First-principles data

At the TASK on r²SCAN geometries level, cubic BN (F-43m) with Ge on 6.25% of the N sites (5.3×10²¹ cm⁻³) (periodic array of neutral dopants, at the undoped r2SCAN lattice, site symmetry -43m, no spin-orbit coupling) (remark: not checked against measurements; another form is close in energy, and other methods may prefer it; its carriers are neither clearly free nor bound; the valence band edge is ill-defined) shows a calculated mean energy of the majority-spin Ge p level in the gap above the valence band edge of 1.59 eV, a calculated majority-spin Ge p in-gap band minimum relative to the VBM of 1.15 eV, a calculated maximum energy of the majority-spin Ge p-derived gap states above the VBM of 2.11 eV, a fractional occupation of the in-gap Ge p level in the majority spin channel of 99 % and a fraction on the germanium atom of the majority-spin Ge p level in the gap of 35 %.
At the PBEsol + Kubo-Greenwood level, randomly distributed substitutional Ti on Ir sites in cubic Ir in Fm3̄m, no. 225 (concentration of 5.8 per 100 host sites, no thermal vibrations, isotropic average) (remark: spin-orbit coupling, which is left out, would probably raise it) shows a ρ_res of 18.5 μΩ-cm and a ratio of residual resistivity ρ0 to defect content of 3.2 μΩ cm per % of sites.
At the rev-vdW-DF2 level, the band of the S-H stretch of SH bonded to Hf (one mode per cell) at the reacting site after the step O-HfBr3* + H2S → O-HfBr2(SH)* + HBr (earlier: HfBr4 binds at O-H and loses Br as HBr) on hydroxylated (101) face of α-cristobalite SiO₂ with 4.9 OH nm⁻² present as single silanols (in-plane cell area of 1.6 nm²) (remark: such values missed their lab check in r2SCAN+rVV10; the product may have lower forms) shows a harmonic wavenumber of 2561 cm^-1.
According to DFT (r2SCAN), InAlP₂ (space group P-4m2) in which Zn replaces 3.12% of the In atoms (3.4×10²⁰ cm⁻³) (neutral dopants arranged periodically in an ordered alloy, cell fixed to the undoped r2SCAN cell) (remark: not checked against measurements) has an average relative lattice constant change expected on relaxing the supercell of -0.126 %, a strain along the c axis if the cell were allowed to relax of 0.037 %, a lattice strain ε⊥c for an unconstrained cell of -0.207 %, a relative change in lattice parameter per unit dopant concentration of -3.69 Å^3 and a calculated energy gap change attributable purely to doping-induced lattice strain of -0.015 eV.